DFT results

Crystal; Symmetry; Functional; Result
Y3IrAl3SnGe; #174; r2SCAN; "unscreened intraband plasma energy 2.88 eV; minimum unscreened plasma energy over polarizations 2.72 eV; lowest plasmon energy 15.13 eV; absorptance averaged over the solar spectrum in the opaque limit 53 %; daylight transmittance of a 10 nm film 21 %; width of the hyperbolic frequency range 0.00 eV"
CaLaN; #129; r2SCAN+rVV10; "unscreened intraband plasma energy 3.06 eV; minimum unscreened plasma energy over polarizations 1.42 eV; lowest plasmon energy 10.88 eV; LSPR quality factor −ε′/ε″ (λ = 633 nm) 0.35; absorptance averaged over the solar spectrum in the opaque limit 56 %; daylight transmittance of a 10 nm film 65 %"
Pd7AgGe2; #139; r2SCAN; "unscreened intraband plasma energy 4.61 eV; minimum unscreened plasma energy over polarizations 4.44 eV; LSPR quality factor −ε′/ε″ (λ = 633 nm) 0.50; absorptance averaged over the solar spectrum in the opaque limit 37 %; daylight transmittance of a 10 nm film 30 %; width of the hyperbolic frequency range 0.00 eV"
HfNiAs; #187; r2SCAN; "unscreened intraband plasma energy 4.49 eV; minimum unscreened plasma energy over polarizations 4.23 eV; lowest plasmon energy 18.09 eV; interband transition threshold 0.60 eV; absorptance averaged over the solar spectrum in the opaque limit 52 %; daylight transmittance of a 10 nm film 28 %"